Calculated properties

| formula | space group | system | functional | remark | result |
|---|---|---|---|---|---|
| P3121 Te(10-10) on Fm-3m KCl(100) | - | - | r2SCAN+rVV10 with HSE06 band edges | - | valence-band edge of Te above that of KCl 2.87 eV; conduction-band edge of Te above that of KCl -3.31 eV |
| Fm-3m MgO(100) on P42/nmc ZrO2(001) | - | - | r2SCAN+rVV10 with HSE06 band edges | - | valence-band edge of MgO above that of ZrO$_{2}$ 2.06 eV; conduction-band edge of MgO above that of ZrO$_{2}$ 3.06 eV |
| film of fcc Pt (110) on orthorhombic Rb$_{2}$ZnCl$_{4}$ (001) | - | - | r2SCAN+rVV10 with HSE06 band edges | this method failed a lab check: a barrier's change between two metals on one substrate | n-type SBH 2.22 eV; p-type SBH 3.74 eV |
| Mo$_{2}$NiB$_{2}$ | Immm, #71 | - | r2SCAN meta-GGA | - | G-modulus 195 GPa; E 486 GPa |
| orthorhombic Y$_{3}$TaO$_{7}$ (010)/pyroxene-type BiGaO$_{3}$ (001) | - | - | r2SCAN+rVV10 with HSE06 band edges | - | valence-band edge of Y$_{3}$TaO$_{7}$ above that of BiGaO$_{3}$ -0.493 eV; conduction-band edge of Y$_{3}$TaO$_{7}$ above that of BiGaO$_{3}$ 1.63 eV |
| SiO$_{2}$ | I-43m, #217 | - | r2SCAN meta-GGA | - | net magnetic moment μ 0.00 μB per atom |
| P-3m1 MgI2(0001) on Fm-3m K2Pt(111) | - | - | r2SCAN+rVV10 with HSE06 band edges | - | valence-band edge of MgI$_{2}$ above that of K$_{2}$Pt -3.22 eV; conduction-band edge of MgI$_{2}$ above that of K$_{2}$Pt -0.910 eV |
| In$_{x}$Al$_{1-x}$As (x = 0.5)/In$_{0.3125}$Ga$_{0.6875}$As$_{0.125}$Sb$_{0.875}$ heterojunction (substrate: In$_{0.75}$Al$_{0.25}$As(110)) | - | - | HSE06 + spin-orbit coupling | - | conduction-band edge of In$_{0.3125}$Ga$_{0.6875}$As$_{0.125}$Sb$_{0.875}$ above that of In$_{0.5}$Al$_{0.5}$As 0.235 eV; valence-band edge of In$_{0.5}$Al$_{0.5}$As above that of In$_{0.3125}$Ga$_{0.6875}$As$_{0.125}$Sb$_{0.875}$ -1.04 eV; computed band gap E$_{g}$ of In$_{0.5}$Al$_{0.5}$As 1.16 eV; computed band gap E$_{g}$ of In$_{0.3125}$Ga$_{0.6875}$As$_{0.125}$Sb$_{0.875}$ 0.347 eV |
| PtTeS on Mo0.5W0.5Se2 | - | - | HSE06 with r2SCAN's spin-orbit shift | unreliable, as it has next to no gap | computed band gap E$_{g}$ of Mo$_{0.5}$W$_{0.5}$Se$_{2}$ 1.76 eV; computed band gap E$_{g}$ of PtTeS 1.23 eV |
| cubic RbCl (100)/tetragonal Zr$_{3}$GeO$_{8}$ (001) | - | - | r2SCAN+rVV10 with HSE06 band edges | - | valence-band edge of RbCl above that of Zr$_{3}$GeO$_{8}$ 0.293 eV; conduction-band edge of RbCl above that of Zr$_{3}$GeO$_{8}$ 0.870 eV |
| olivine-type BeAl$_{2}$O$_{4}$ (100)/orthorhombic AlO$_{2}$H (100) | - | - | r2SCAN+rVV10 | - | work of separation (WoS) 1.53 J/m2; shortest film–substrate distance 1.85 Å; interfacial dipole shift 0.906 eV |
| In$_{0.3125}$Ga$_{0.6875}$As$_{0.6875}$P$_{0.3125}$/In$_{x}$Al$_{1-x}$P (x = 0.5625) heterojunction (substrate: In$_{0.125}$Ga$_{0.875}$As(001)) | - | - | HSE06 + spin-orbit coupling | - | conduction-band edge of In$_{0.5625}$Al$_{0.4375}$P above that of In$_{0.3125}$Ga$_{0.6875}$As$_{0.6875}$P$_{0.3125}$ 0.340 eV; valence-band edge of In$_{0.3125}$Ga$_{0.6875}$As$_{0.6875}$P$_{0.3125}$ above that of In$_{0.5625}$Al$_{0.4375}$P 0.625 eV; computed band gap E$_{g}$ of In$_{0.3125}$Ga$_{0.6875}$As$_{0.6875}$P$_{0.3125}$ 1.21 eV; computed band gap E$_{g}$ of In$_{0.5625}$Al$_{0.4375}$P 2.18 eV |
| Immm V3B4(001) on C2/m Ga2O3(100) | - | - | r2SCAN+rVV10 | - | shortest film–substrate distance 2.05 Å; interfacial dipole shift 0.352 eV |
| cubic SrF$_{2}$ (111)/tetragonal SrMoO$_{4}$ (101) | - | - | r2SCAN+rVV10 | - | work of separation (WoS) 0.519 J/m2; shortest film–substrate distance 2.51 Å; interfacial dipole shift 0.360 eV |
| PbHg4CdZn3Sn3O16 | P2 | - | derived from HSE06 and from an estimate of the branch point (r2SCAN) | - | shifted charge neutrality level (CNL) relative to the CBM 1.280 eV |
| tetragonal YSi$_{2}$ (103)/cubic CaO (100), lattice match 2 | - | - | r2SCAN+rVV10 | - | shortest film–substrate distance 1.82 Å; interfacial dipole shift 2.58 eV |
| hexagonal Sc$_{5}$Si$_{3}$ (10-10)/orthorhombic InGaN$_{2}$ (100) [wurtzite (11-20)] | - | - | r2SCAN+rVV10 | - | shortest film–substrate distance 2.00 Å; interfacial dipole shift -0.686 eV |
| Si$_{1-x}$Ge$_{x}$ (x = 0.03125)/Si$_{1-x}$Ge$_{x}$ (x = 0.25) heterojunction (substrate: Si$_{0.75}$Ge$_{0.25}$(001)) | - | - | HSE06 + spin-orbit coupling | - | conduction-band edge of Si$_{0.75}$Ge$_{0.25}$ above that of Si$_{0.96875}$Ge$_{0.03125}$ 0.181 eV; valence-band edge of Si$_{0.96875}$Ge$_{0.03125}$ above that of Si$_{0.75}$Ge$_{0.25}$ -0.131 eV; computed band gap E$_{g}$ of Si$_{0.96875}$Ge$_{0.03125}$ 0.970 eV; computed band gap E$_{g}$ of Si$_{0.75}$Ge$_{0.25}$ 1.02 eV |
| β-Ga$_{2}$O$_{3}$/β-(Al$_{x}$Ga$_{1-x}$)$_{2}$O$_{3}$ (x = 0.75) heterojunction (substrate: β-Al$_{0.75}$Ga$_{1.25}$O$_{3}$(−201)) | - | - | a dielectric-dependent hybrid + spin-orbit coupling | this method failed a lab check: barrier for holes | valence-band edge of β-Ga$_{2}$O$_{3}$ above that of β-Al$_{1.5}$Ga$_{0.5}$O$_{3}$ 0.398 eV |
| Ta/Si (100) Schottky junction | - | - | r2SCAN meta-GGA | - | energy per unit interface area -0.196 J/m2 |
| Pnma Pt2Ge3(100) on I41/a NbO2(100) | - | - | r2SCAN+rVV10 | - | shortest film–substrate distance 1.81 Å; interfacial dipole shift 1.09 eV |
| Re on InAs(110) | - | - | r2SCAN meta-GGA | - | energy per unit interface area 1.40 J/m2 |
| SrTiO$_{3}$/SrGeO$_{3}$ heterojunction (substrate: LaAl$_{0.5}$Ga$_{0.5}$O$_{3}$(001)) | - | - | a dielectric-dependent hybrid + spin-orbit coupling | - | valence-band edge of SrTiO$_{3}$ above that of SrGeO$_{3}$ 0.122 eV; computed band gap E$_{g}$ of SrTiO$_{3}$ 3.58 eV; computed band gap E$_{g}$ of SrGeO$_{3}$ 2.39 eV |
| Y$_{3}$NiRh$_{2}$Al$_{3}$ | P-62m, #189 | (11-21) face, non-spin-polarized | GGA-PBEsol | - | surface energy 1.46 J/m2 |